{"compound": "amorphous In-Ga oxide (In:Ga = 2:1)", "system": "In atom (bonded to 4 O; to 5 O without the defect; 2.75 Å from the defect) at two interstitial H from a split H2 (charge 0; as one H on metal and a hydroxyl; the metals nearest to either H are In at 1.8 Å, Ga at 2.6 Å, In at 2.7 Å, In at 2.7 Å and In at 2.8 Å)", "method": "r2SCAN", "remark": "such values missed their lab check, which had only other elements; a learned potential made the glass", "C_Q (e²qQ/h) of ¹¹⁵In [MHz]": -297, "quadrupole asymmetry parameter η": 0.73}
{"compound": "amorphous In-Ga-Zn oxide (In:Ga:Zn = 3:2:1)", "system": "In atom (bonded to 5 O at 2.06 to 2.25 Å), defect-free, quenched sample 5", "method": "r2SCAN", "remark": "such values missed their lab check, which had only other elements; a learned potential made the glass", "C_Q (e²qQ/h) of ¹¹⁵In [MHz]": 273, "quadrupole asymmetry parameter η": 0.29}
{"compound": "amorphous In-Ga-Zn oxide (In:Ga:Zn = 1:4:1)", "system": "In atom (bonded to 5 O; to 6 O without the defect; 3.79 Å from the defect) at an O vacancy (charge +2; the missing O was bonded to 2 Ga and 2 Zn; nearest metals Ga at 2.0 Å, Zn at 2.4 Å, Ga at 2.8 Å, Zn at 2.9 Å and Zn at 3.3 Å)", "method": "LAK on r2SCAN geometries", "remark": "such values missed their lab check, which had only other elements; a learned potential made the glass; the sign means little, as η is near 1", "C_Q (e²qQ/h) of ¹¹⁵In [MHz]": 174}
{"compound": "a-In2O3", "system": "In atom (bonded to 6 O; 2.71 Å from the defect) at interstitial H (charge -1; as a hydroxyl; nearest metals In at 2.6 Å, In at 2.7 Å, In at 2.7 Å, In at 2.7 Å and In at 2.9 Å)", "method": "LAK on r2SCAN geometries", "remark": "such values missed their lab check, which had only other elements; a learned potential made the glass; it may ionize in a larger cell; metals trap two of the electrons, and in HSE06 such forms are almost never as stable as charge +1", "C_Q (e²qQ/h) of ¹¹⁵In [MHz]": 83}
{"compound": "amorphous indium gallium zinc oxide with an atomic ratio of In:Ga:Zn = 3:1:2", "system": "In atom (bonded to 6 O; 2.96 Å from the defect) at interstitial H (charge -1; as a hydroxyl; nearest metals Ga at 2.3 Å, Zn at 2.6 Å, In at 2.7 Å, Ga at 2.8 Å and In at 2.8 Å)", "method": "LAK on r2SCAN geometries", "remark": "such values missed their lab check, which had only other elements; a learned potential made the glass; it may ionize in a larger cell; metals trap two of the electrons, and in HSE06 such forms are almost never as stable as charge +1", "C_Q (e²qQ/h) of ¹¹⁵In [MHz]": -120}
{"compound": "a-InZnO (In:Zn = 5:1)", "system": "In atom (bonded to 5 O at 2.10 to 2.36 Å), undefected host, quenched structure no. 6", "method": "r2SCAN", "remark": "such values missed their lab check, which had only other elements; a learned potential made the glass", "C_Q (e²qQ/h) of ¹¹⁵In [MHz]": -206, "quadrupole asymmetry parameter η": 0.14}
{"compound": "amorphous In-Ga-Zn oxide (In:Ga:Zn = 2:3:1)", "system": "In atom (bonded to 6 O; 3.05 Å from the defect) at interstitial H (charge -1; as H on metal; nearest metals Ga at 1.6 Å, Ga at 2.3 Å, Ga at 2.5 Å, Ga at 2.7 Å and Ga at 3.0 Å)", "method": "HSE06 on r2SCAN geometries", "remark": "such values missed their lab check, which had only other elements; a learned potential made the glass; usually not the lowest form at this charge; the sign means little, as η is near 1", "C_Q (e²qQ/h) of ¹¹⁵In [MHz]": 252}
{"compound": "a-InZnO (In:Zn = 2:1)", "system": "In atom (bonded to 5 O; 2.42 Å from the defect) at interstitial H (charge -1; as a hydroxyl; nearest metals Zn at 2.2 Å, In at 2.3 Å, In at 2.4 Å, In at 2.6 Å and Zn at 2.7 Å)", "method": "r2SCAN", "remark": "such values missed their lab check, which had only other elements; a learned potential made the glass; it may ionize in a larger cell; metals trap two of the electrons, and in HSE06 such forms are almost never as stable as charge +1; includes a lasting rearrangement of the glass", "C_Q (e²qQ/h) of ¹¹⁵In [MHz]": 228, "quadrupole asymmetry parameter η": 0.55}